First-principles data

1. the reaction CCHCH2CCCH2CH2CO* → CCHCHCCCH2CH2CO* + H* on Ru(0001): harmonic transition-state theory on rev-vdW-DF2 (remark: this method missed its lab check on barriers) log10 of the forward rate constant in s⁻¹ (200 °C) 8.9, log10 of the forward rate constant in s⁻¹ (300 °C) 9.7, log10 of the forward rate constant in s⁻¹ (400 °C) 10.3, log10 of the backward rate constant in s⁻¹ (300 °C, per site at unit coverages) 6.2
2. the reaction AlF3* → AlF2* + F* on Mo(111): harmonic transition-state theory on RPBE//rev-vdW-DF2 log10 of the forward rate constant in s⁻¹ (200 °C) 4.9, log10 of the forward rate constant in s⁻¹ (300 °C) 6.3, log10 of the forward rate constant in s⁻¹ (400 °C) 7.3, log10 of the backward rate constant in s⁻¹ (300 °C, per site at unit coverages) 9.4, log10 of the reaction probability per collision from the gas (300 °C) 0.0